Calculated properties

amorphous InGaZnO_x (In/Ga/Zn molar ratio 5/1/3), In atom (bonded to 6 O; to 5 O without the defect; 2.77 Å from the defect) at interstitial H (charge -1; as a hydroxyl; nearest metals Zn at 2.4 Å, Ga at 2.5 Å, In at 2.6 Å, In at 2.7 Å and In at 2.8 Å) by r2SCAN (remark: not checked against measurements; a learned potential made the glass; metals trap two of the electrons, and in HSE06 such forms are almost never as stable as charge +1; without the cell's charged background, about 0.2 eV higher per unit of positive charge; with the core hole its sign may differ) => In 1s XPS binding energy shift (initial-state approximation) referenced to the mean of all In sites in the defect-free film -0.32 eV, initial-state In 1s core-level binding energy shift relative to the same atom in the defect-free structure -0.43 eV
amorphous In-Ga-Zn oxide (In:Ga:Zn = 2:1:1), In atom (bonded to 5 O; 3.88 Å from the defect) at an O vacancy (charge +2; the missing O was bonded to 1 In, 1 Ga and 2 Zn; nearest metals Zn at 1.9 Å, In at 2.4 Å, Zn at 2.8 Å, Ga at 2.8 Å and Ga at 3.6 Å) by r2SCAN (remark: not checked against measurements; a learned potential made the glass; includes a lasting rearrangement of the glass; without the cell's charged background, about 0.2 eV higher per unit of positive charge; with the core hole its sign may differ) => In 1s XPS binding energy shift (initial-state approximation) referenced to the mean of all In sites in the defect-free film 0.19 eV, initial-state In 1s core-level binding energy shift relative to the same atom in the defect-free structure 0.23 eV
amorphous InGaZnO_x (In/Ga/Zn molar ratio 10/1/1), In atom (bonded to 4 O; to 5 O without the defect; 2.58 Å from the defect) at an O vacancy (charge +2; the missing O was bonded to 3 In; nearest metals In at 2.4 Å, In at 2.6 Å, In at 2.9 Å, In at 2.9 Å and Zn at 3.2 Å) by r2SCAN (remark: not checked against measurements; a learned potential made the glass; without the cell's charged background, about 0.2 eV higher per unit of positive charge; with the core hole its sign may differ) => In 1s XPS binding energy shift (initial-state approximation) referenced to the mean of all In sites in the defect-free film 0.37 eV, initial-state In 1s core-level binding energy shift relative to the same atom in the defect-free structure 0.23 eV
low-density amorphous InGaZnO$_{4}$ (4.75 g/cm³), In atom (with a share of the trapped electrons; neighbours O at 2.12, 2.14, 2.16 and 2.33 Å; nearest metal In at 2.90 Å; 3.68 Å from the defect) at an O vacancy holding one H (charge -1; as H on metal; the missing O was bonded to 3 In; nearest metals In at 2.0 Å, In at 2.2 Å, In at 2.3 Å, Ga at 3.2 Å and Zn at 3.6 Å) by r2SCAN (remark: not checked against measurements; a learned potential made the glass; it may ionize in a larger cell; metals trap two of the electrons, and in HSE06 such forms are almost never as stable as charge +1; without the cell's charged background, about 0.2 eV higher per unit of positive charge; with the core hole its sign may differ) => In 1s XPS binding energy shift (initial-state approximation) referenced to the mean of all In sites in the defect-free film -0.02 eV, initial-state In 1s core-level binding energy shift relative to the same atom in the defect-free structure -0.38 eV